Relaxed structures from a DFT study of a regular Si-O bond near the interface of HfO2/SiO2 on Si(110)

They can include metastable forms and reference structures, such as a clean host or a free molecule. Learned potentials proposed many of the starting structures, and made any amorphous part.

A reaction's end (FH5Hf34O130Si122), relaxed in HSE06:
292
Lattice="10.8885 0 0 0 11.549 0 -0.6497 0.8591 35.8661" pbc="T T T"
Si 2.39 5.86 0.187
Si 8.012 6.007 0.294
Si 1.168 7.915 0.33
Si 6.705 7.983 0.273
Si 2.54 9.867 0.256
Si 6.757 3.969 0.365
Si 7.894 10.047 0.352
Si 6.493 0.39 0.537
Si 2.582 2.143 0.48
Si 8.101 2.056 0.531
Si 1.231 0.23 0.575
Si 1.102 3.947 0.552
Si 3.917 5.973 2.092
Si 5.295 7.917 2.19
Si 3.879 9.809 2.231
Si 5.342 4.077 2.28
Si 9.331 5.991 2.281
Si 10.714 7.928 2.292
Si 9.323 9.866 2.279
Si 5.171 0.216 2.41
Si 9.434 2.107 2.431
Si 3.923 2.189 2.389
Si 10.763 0.18 2.467
Si 10.687 4.066 2.455
Si 2.582 6 4.12
Si 6.632 0.197 4.246
Si 6.652 4.084 4.226
Si 7.997 6.008 4.208
Si 1.18 7.905 4.213
Si 6.609 7.906 4.163
Si 2.559 9.807 4.205
Si 7.984 9.821 4.216
Si 1.238 0.197 4.324
Si 7.975 2.131 4.262
Si 2.531 2.17 4.277
Si 1.199 4.102 4.312
Si 5.272 0.213 6.149
Si 5.277 4.077 6.128
Si 3.908 5.995 6.096
Si 9.348 6.003 6.133
Si 5.272 7.909 6.095
Si 10.726 7.91 6.147
Si 3.927 9.83 6.129
Si 9.346 9.826 6.149
Si 10.707 0.208 6.178
Si 3.928 2.149 6.159
Si 9.354 2.144 6.181
Si 10.709 4.082 6.218
Si 6.627 4.068 8.05
Si 7.974 6.003 8.031
Si 1.219 7.924 8.05
Si 6.599 7.912 8.025
Si 1.212 0.212 8.05
Si 6.619 0.219 8.069
Si 2.562 2.143 8.072
Si 7.989 2.144 8.108
Si 1.203 4.064 8.13
Si 2.562 5.984 8.06
Si 2.569 9.843 8.061
Si 7.97 9.83 8.073
Si 9.423 6.019 9.871
Si 5.222 7.913 9.934
Si -0.176 11.752 9.916
Si 3.872 2.149 10.024
Si 9.398 2.136 10.015
Si 5.268 4.051 9.97
Si 3.89 5.958 10.027
Si -0.139 7.943 9.955
Si 3.878 9.848 10.032
Si 9.357 9.843 9.982
Si 5.247 11.762 9.977
Si -0.171 4.087 10.05
Si 6.843 4.06 11.72
Si 8.075 6.024 11.732
Si 6.713 7.908 11.723
Si 1.108 11.759 11.84
Si 6.662 11.764 11.838
Si 8.049 2.084 11.943
Si 2.353 2.205 11.866
Si 1.221 7.883 11.875
Si 2.524 5.956 11.992
Si 8.056 9.834 11.951
Si 2.499 9.858 11.986
Si 0.993 4.092 12.114
Si 3.922 2.412 13.521
Si 5.425 4.188 13.48
Si 5.152 0.454 13.591
Si 5.419 8.034 13.621
Si 9.216 6.004 13.749
Si 4.111 9.927 13.726
Si 4.088 6.062 13.774
Si -0.101 7.743 13.778
Si -0.23 11.778 13.753
Si 9.506 9.691 13.886
Si 9.097 1.928 14.082
Si 10.362 4.003 14.093
H 5.845 0.76 14.842
H 8.227 6.212 14.842
O 0.947 0.593 14.875
O 6.396 8.322 14.902
O 3.449 2.892 15.101
O 5.754 4.051 15.142
O 0.829 7.578 15.16
O 3.623 5.564 15.313
O 8.742 9.363 15.311
O 3.92 9.614 15.339
O 8.166 1.491 15.4
O 0.188 4.273 15.568
H 2.497 2.476 15.866
Si 4.282 4.159 15.863
Si 7.246 9.237 15.92
O 0.567 9.993 16.024
O 6.776 10.789 16.056
Si 1.18 11.468 16.315
Si 0.968 8.504 16.471
Si 7.533 0.576 16.616
F 1.781 2.253 16.565
Si 3.442 9.85 16.843
O 2.708 11.289 16.791
Si -0.137 4.377 17.137
O 2.443 8.593 17.129
O 7.129 8.501 17.333
O 4.173 3.952 17.431
O 9.392 5.242 17.374
O 6.464 1.411 17.526
O 0.379 0.445 17.603
O -0.044 8.078 17.629
O 8.673 11.614 17.634
O 10.472 2.945 17.821
O 1.033 5.134 17.96
O 4.488 9.899 18.073
Si 0.487 1.797 18.482
O 7.058 5.889 18.629
Si 8.644 5.725 18.696
Si 6.511 1.799 19.11
O 1.933 2.222 19.096
O 9.001 7.315 19.091
Hf 6.874 7.945 19.176
Si 10.493 8.004 19.182
O 7.287 3.175 19.319
Hf 3.657 3.692 19.349
Hf 9.172 11.173 19.474
Si 1.22 5.487 19.552
Si 4.228 9.483 19.637
O 4.785 7.91 19.669
O 5.012 2.043 19.772
O 2.804 5.519 19.78
O -0.216 1.191 19.862
O 0.583 6.947 19.902
O 10.397 9.433 19.939
O 7.755 9.63 19.856
O 7.293 0.631 19.964
O 8.984 4.984 20.094
O 2.747 9.804 20.142
O 0.544 4.334 20.45
O 5.01 4.791 20.485
Hf 6.986 4.551 20.718
O 5.26 10.147 20.68
O 6.707 6.718 21.005
Hf 1.605 1.491 21.13
O 3.022 2.966 21.155
Hf 4.504 6.651 21.426
O 9.038 11.262 21.525
Hf 6.934 10.759 21.567
O 3.175 12.037 21.848
Hf 10.091 4.637 21.922
Hf 4.598 2.09 21.997
O 3.1 7.966 22.025
O 0.731 11.205 22.012
O 6.389 3.065 22.061
O 9.545 7.448 22.08
Hf 2.489 10.001 22.148
Hf 9.989 9.427 22.216
O 8.078 5.023 22.518
O 7.781 9.198 22.576
O 5.679 11.988 22.628
O 9.437 2.869 22.715
O 3.404 5.576 22.787
Hf 7.742 7.119 22.804
O 1.002 2.193 22.87
O 0.949 8.774 22.929
O 0.519 5.552 22.959
O 5.612 7.385 23.101
Hf 10.135 0.869 23.248
Hf 1.784 6.972 23.441
O 3.758 2.889 23.738
Hf 7.574 2.894 23.754
O 3.794 10.004 23.764
O 8.237 0.966 23.904
O 9.781 10.473 23.886
O 5.976 4.68 24.455
Hf 4.01 4.836 24.529
Hf 4.884 8.476 24.624
O 6.288 10.104 24.648
Hf 4.978 11.656 24.575
O 6.049 1.861 24.802
Hf 1.918 2.288 24.757
O 8.334 6.722 24.752
O 3.334 7.102 24.83
O 0.206 1.121 25.019
O 3.143 0.763 25.267
O 2.088 4.274 25.275
O 0.688 6.79 25.356
Hf 8.284 10.522 25.419
O 7.947 3.51 25.65
Hf 7.148 5.437 26.011
O 5.863 7.075 26.005
O 9.71 9.198 26.007
Hf 9.802 7.321 26.116
O 8.901 12.005 26.486
O 4.506 9.219 26.598
O 5.264 11.797 26.641
Hf 6.44 2.337 26.746
O 3.892 5.407 26.659
Hf 1.752 5.67 26.807
O 1.606 2.04 26.894
O 7.37 9.834 27.089
Hf -0.092 12.059 27.057
O 4.409 2.552 27.215
O 8.589 6.125 27.324
Hf 3.258 0.788 27.414
O 6.228 4.27 27.406
O 1.74 10.824 27.384
Hf 4.456 7.328 27.465
O 0.146 4.664 27.579
O 2.445 7.537 27.609
Hf 5.719 10.194 27.914
O -0.12 7.403 27.982
Hf 1.119 9.032 28.274
Hf 4.401 4.182 28.427
O 6.837 1.638 28.519
O -0.417 1.752 28.488
O 2.461 4.548 28.477
O -0.488 10.45 28.499
Hf 1.041 3.041 28.707
O 5.337 8.497 28.943
Hf 9.771 5.67 28.98
O 4.901 6.058 29.038
O 4.296 11.428 29.017
O 2.634 1.823 29.272
O 8.256 4.622 29.736
O 8.057 11.3 29.677
Si 9.52 10.648 29.854
Si 7.318 1.16 29.971
O 0.194 4.338 30.142
O 1.744 8.954 30.081
O 4.677 3.291 30.329
O 9.224 9.185 30.368
Hf 4.107 1.133 30.589
O 8.337 2.196 30.645
O 9.727 6.748 30.642
Hf 5.355 7.223 30.641
O 6.032 0.907 30.907
O -0.463 11.49 30.887
O 7.217 7.562 31.04
Si 8.17 3.746 31.079
Si 8.779 7.905 31.214
O 3.988 8.392 31.394
Si 2.396 8.488 31.502
O 0.424 2.32 31.66
Si 0.048 3.902 31.712
Si 5.19 4.047 31.721
O 4.832 5.593 31.712
O 6.786 3.904 31.885
O 1.788 7.048 31.924
Si -0.221 0.902 32.144
O 9.387 4.09 32.116
O 3.295 11.781 32.133
O 1.097 4.666 32.672
O 1.993 9.52 32.665
O 4.427 3.117 32.833
O 8.984 8.319 32.765
O 9.285 1.112 32.949
Si 2.282 11.031 33.143
O 0.864 11.793 33.126
Si 1.284 6.2 33.19
O -0.18 6.624 33.691
Si 9.575 7.678 34.097
Si 8.959 1.157 34.52
Si 4.354 3.074 34.459
O 2.268 6.415 34.483
O 2.744 10.936 34.708
O 8.143 2.498 34.94
O 2.814 3.082 34.946
O 8.416 6.891 34.9
H 5.157 8.816 34.946
O 8.169 11.341 34.915
O 5.034 1.707 35.018
O 5.115 4.421 34.965
O 10.249 8.834 35.01
O -0.518 1.256 35.258
H -0.494 4.629 35.284

A reaction's end (FH5Hf34O130Si122), relaxed in HSE06:
292
Lattice="10.8885 0 0 0 11.549 0 -0.6497 0.8591 35.8661" pbc="T T T"
Si 2.37 5.853 0.187
Si 7.994 6.001 0.28
Si 1.152 7.91 0.329
Si 6.679 7.972 0.269
Si 2.525 9.861 0.25
Si 7.868 10.037 0.344
Si 6.738 3.962 0.359
Si 6.468 0.381 0.53
Si 8.078 2.045 0.525
Si 2.56 2.135 0.464
Si 1.079 3.939 0.544
Si 1.211 0.22 0.572
Si 3.893 5.961 2.091
Si 5.27 7.906 2.188
Si 3.855 9.799 2.229
Si 5.32 4.067 2.276
Si 9.306 5.981 2.273
Si 10.69 7.918 2.286
Si 9.297 9.855 2.271
Si 5.144 0.206 2.403
Si 9.409 2.096 2.425
Si 3.897 2.179 2.376
Si 10.662 4.056 2.447
Si 10.738 0.168 2.463
Si 2.553 5.987 4.115
Si 6.603 0.185 4.238
Si 6.624 4.071 4.225
Si 7.969 5.996 4.202
Si 1.151 7.892 4.209
Si 6.58 7.893 4.162
Si 2.529 9.794 4.199
Si 7.955 9.809 4.207
Si 1.209 0.184 4.322
Si 7.947 2.118 4.255
Si 2.501 2.158 4.261
Si 1.168 4.09 4.306
Si 5.237 0.199 6.137
Si 3.893 2.136 6.143
Si 5.243 4.063 6.127
Si 3.873 5.98 6.093
Si 9.313 5.99 6.13
Si 5.238 7.893 6.094
Si 10.693 7.895 6.141
Si 3.893 9.815 6.124
Si 9.314 9.811 6.141
Si 10.674 0.193 6.175
Si 9.322 2.13 6.176
Si 10.676 4.07 6.211
Si 1.176 0.195 8.049
Si 7.936 5.988 8.028
Si 1.181 7.906 8.046
Si 6.559 7.894 8.028
Si 6.583 0.203 8.055
Si 2.523 2.131 8.051
Si 7.951 2.13 8.098
Si 1.164 4.052 8.125
Si 6.588 4.053 8.053
Si 2.528 5.968 8.057
Si 2.533 9.824 8.056
Si 7.929 9.811 8.059
Si 9.37 6.002 9.878
Si 5.188 7.892 9.947
Si 10.705 7.921 9.948
Si 10.655 11.729 9.905
Si 3.839 2.135 9.992
Si 9.356 2.123 10.005
Si 5.238 4.038 9.982
Si 10.673 4.075 10.045
Si 3.851 5.94 10.027
Si 3.843 9.829 10.024
Si 9.306 9.817 9.97
Si 5.206 11.746 9.956
Si 2.305 2.185 11.81
Si 6.79 4.045 11.762
Si 8.036 6.005 11.757
Si 6.65 7.878 11.765
Si 1.075 11.735 11.813
Si 6.604 11.755 11.824
Si 8.002 2.066 11.928
Si 1.181 7.865 11.861
Si 7.984 9.824 11.927
Si 2.489 5.94 11.991
Si 2.466 9.834 11.976
Si 0.955 4.077 12.103
Si 3.827 2.368 13.499
Si 5.338 4.128 13.504
Si 5.094 0.432 13.572
Si 5.349 7.995 13.674
Si 4.06 9.906 13.73
Si 10.571 11.751 13.689
Si 4.014 6.006 13.81
Si 9.194 6.008 13.772
Si -0.138 7.769 13.765
Si 9.426 9.676 13.853
Si 9.044 1.93 14.071
Si 10.33 3.995 14.098
H 5.798 0.743 14.816
H 1.302 1.552 14.787
O 0.956 0.648 14.887
H 8.206 6.211 14.867
O 6.33 8.322 14.943
O 3.23 2.785 15.012
O 5.573 3.92 15.162
O 0.776 7.73 15.152
O 3.466 5.45 15.29
O 8.692 9.368 15.287
O 3.811 9.657 15.339
O 8.128 1.483 15.381
O 0.156 4.169 15.585
Si 4.051 3.99 15.824
Si 7.206 9.243 15.938
O 0.601 10.197 16.01
O 6.735 10.796 16.054
Si 0.898 8.674 16.454
Si 1.205 11.647 16.548
Si 7.503 0.575 16.62
F 1.475 1.807 16.77
Si 3.409 9.854 16.872
O 2.73 11.314 16.934
Si -0.17 4.35 17.155
O 2.356 8.645 17.15
O 3.995 3.822 17.4
O 9.379 5.247 17.37
O 7.141 8.515 17.351
O 6.455 1.424 17.531
O -0.158 8.265 17.579
O 8.664 11.618 17.6
O 10.447 2.929 17.87
O 1.022 5.124 17.918
O 0.296 11.813 17.923
O 4.51 9.825 18.045
Si 0.516 1.809 18.532
O 7.072 5.949 18.641
Si 8.652 5.759 18.7
Si 6.545 1.827 19.112
O 1.963 2.244 19.139
O 9.033 7.339 19.105
Si 10.51 8.067 19.149
Hf 6.917 8.012 19.216
O 7.274 3.235 19.281
Hf 3.681 3.69 19.363
Hf 9.308 11.237 19.426
Si 1.251 5.521 19.495
Si 4.278 9.469 19.628
O 2.832 5.52 19.717
O 4.802 7.892 19.685
O 5.051 2.042 19.799
O 0.653 7.01 19.777
O 7.877 9.686 19.811
O 7.386 0.695 19.949
O -0.201 1.33 19.976
O 10.472 9.465 19.962
O 8.999 5.004 20.088
O 2.827 9.845 20.169
O 0.567 4.416 20.439
O 5.035 4.82 20.496
O 5.398 10.125 20.578
Hf 7.008 4.58 20.717
O 6.747 6.751 21.014
Hf 1.65 1.513 21.164
O 3.07 2.984 21.182
Hf 4.547 6.671 21.442
Hf 7.027 10.802 21.513
O 9.113 11.284 21.499
Hf 10.122 4.673 21.918
O 3.224 12.049 21.887
Hf 4.648 2.092 22.008
O 3.132 7.98 22.035
O 0.782 11.22 22.025
O 6.434 3.08 22.055
O 9.591 7.452 22.07
Hf 10.031 9.441 22.198
Hf 2.525 10.016 22.169
O 8.107 5.049 22.521
O 7.824 9.217 22.532
O 5.735 11.974 22.605
O 9.479 2.903 22.723
O 3.433 5.59 22.796
Hf 7.787 7.144 22.804
O 1.037 2.217 22.892
O 0.982 8.787 22.94
O 0.552 5.571 22.969
O 5.653 7.396 23.113
Hf 10.166 0.887 23.236
Hf 1.819 6.986 23.451
Hf 7.618 2.918 23.747
O 3.794 2.9 23.752
O 3.84 10.01 23.771
O 8.273 0.99 23.886
O 9.799 10.485 23.873
O 6.007 4.695 24.453
Hf 4.039 4.838 24.532
Hf 4.925 8.482 24.635
Hf 5.031 11.656 24.565
O 6.335 10.103 24.655
O 6.081 1.872 24.784
Hf 1.957 2.288 24.767
O 8.364 6.758 24.758
O 3.366 7.119 24.842
O 0.241 1.115 25.017
O 3.191 0.76 25.269
O 2.116 4.277 25.284
O 0.715 6.797 25.367
Hf 8.327 10.521 25.42
O 7.977 3.521 25.65
Hf 7.179 5.449 26.009
O 5.891 7.081 26.016
O 9.781 9.225 26.017
Hf 9.834 7.341 26.122
O 8.922 12.013 26.483
O 4.541 9.229 26.607
O 5.321 11.802 26.638
Hf 6.468 2.343 26.733
O 3.917 5.414 26.663
Hf 1.778 5.671 26.811
O 1.639 2.034 26.895
O 7.415 9.808 27.087
Hf -0.063 12.056 27.05
O 4.434 2.553 27.207
O 8.62 6.131 27.323
Hf 3.295 0.782 27.408
O 6.251 4.279 27.394
O 1.766 10.826 27.386
Hf 4.48 7.336 27.469
O 0.172 4.664 27.584
O 2.469 7.542 27.617
Hf 5.768 10.194 27.914
O -0.097 7.405 27.99
Hf 1.14 9.036 28.273
Hf 4.429 4.183 28.419
O -0.39 1.749 28.482
O 6.855 1.675 28.522
O 2.487 4.543 28.478
O -0.469 10.451 28.502
Hf 1.067 3.038 28.704
Hf 9.793 5.67 28.977
O 4.921 6.06 29.04
O 5.366 8.502 28.951
O 4.331 11.428 29.012
O 2.657 1.813 29.272
O 8.063 11.313 29.649
O 8.272 4.629 29.737
Si 9.521 10.648 29.843
Si 7.332 1.174 29.965
O 0.211 4.328 30.144
O 1.752 8.957 30.086
O 4.692 3.288 30.324
O 9.193 9.188 30.351
Hf 4.123 1.128 30.586
O 8.356 2.201 30.649
O 9.747 6.756 30.637
Hf 5.365 7.221 30.644
O 6.051 0.914 30.906
O -0.472 11.481 30.892
Si 8.181 3.752 31.078
O 7.228 7.538 31.055
Si 8.786 7.903 31.206
O 3.993 8.386 31.398
Si 2.402 8.487 31.505
O 0.422 2.313 31.674
Si 0.055 3.896 31.713
Si 5.198 4.045 31.716
O 4.836 5.59 31.713
O 6.795 3.905 31.884
O 1.787 7.05 31.931
Si -0.226 0.895 32.145
O 9.395 4.096 32.119
O 3.297 11.783 32.134
O 1.099 4.664 32.678
O 2.002 9.517 32.671
O 4.428 3.113 32.826
O 9.001 8.326 32.755
O 9.276 1.101 32.949
Si 2.282 11.032 33.141
O 0.859 11.785 33.128
Si 1.281 6.199 33.191
O -0.184 6.62 33.701
Si 9.568 7.676 34.091
Si 4.337 3.067 34.448
Si 8.937 1.143 34.514
O 2.261 6.411 34.489
O 2.738 10.937 34.711
O 8.122 2.486 34.936
O 2.794 3.072 34.932
O 8.397 6.895 34.887
H 5.127 8.806 34.946
O 8.14 11.329 34.906
O 5.012 1.7 35.013
O 5.091 4.414 34.967
O 10.232 8.831 35.013
O -0.546 1.236 35.263
H -0.521 4.623 35.279
